DFT results

HSE06 hybrid DFT gives In2Al2N3P (P3m1) a density of states within about 0.2 eV of the Fermi energy of 0.100 states/eV per atom.

HSE06 hybrid DFT gives the (112̄0) surface plane of RhPtCu₂ (R3m, No. 160) (6.6 Å thick film) (remark: doubtful) a density of states within about 0.2 eV of the Fermi energy of 0.505 states/eV per atom.

r²SCAN+SOC predicts that Hf₆Sb₂As (P6̄2m, No. 189) has a density of states within about 0.2 eV of the Fermi energy of 0.768 states/eV per atom.

HSE06 hybrid DFT gives AgCu₂Al₂ (P4/mbm, No. 127) a density of states within about 0.2 eV of the Fermi energy of 0.179 states/eV per atom.

rMS-RPBEl predicts that the (110) surface plane of B19 MoPt (8.1 Å thick film) has a density of states within about 0.2 eV of the Fermi energy of 0.887 states/eV per atom.

DFT (PBEsol) gives the (100) surface plane of SrPdCuAsSb (P4/nmm, No. 129) (4.5 Å thick film) (remark: doubtful) a density of states within about 0.2 eV of the Fermi energy of 0.436 states/eV per atom.

r²SCAN+SOC gives the (0001) surface plane of PtPd₃Bi₈ (R3̄, No. 148) (7.8 Å thick film) (remark: doubtful) a density of states within about 0.2 eV of the Fermi energy of 0.425 states/eV per atom.

r2SCAN meta-GGA predicts that the (101) surface plane of BaCo₂B₂ (I4/mmm, No. 139) (13.7 Å thick film) has a density of states within about 0.2 eV of the Fermi energy of 0.426 states/eV per atom.

DFT-LDA predicts that a (101) surface slab of TaAs₂ (around 10 angstroms thick, outermost arsenic swapped out for germanium) has a density of states within about 0.2 eV of the Fermi energy of 0.414 states/eV per atom.

DFT-LDA gives V₆Mo₂Mn (C2/m, No. 12) a density of states within about 0.2 eV of the Fermi energy of 0.984 states/eV per atom.

DFT (PBEsol) gives the (100) surface of Pt2PdNi6 (P42/mnm) (15.3 Å film) a density of states within about 0.2 eV of the Fermi energy of 1.603 states/eV per atom, a spin polarization ratio near the Fermi energy of -69.15 % and a maximum site-projected spin moment of 0.860 Bohr magnetons.

rVV10 gives a sheet of PdV2Te6 (C2/m) (2 layers) a density of states within about 0.2 eV of the Fermi energy of 0.696 states/eV per atom, a spin polarization ratio near the Fermi energy of 28.58 % and a maximum site-projected spin moment of 1.364 Bohr magnetons.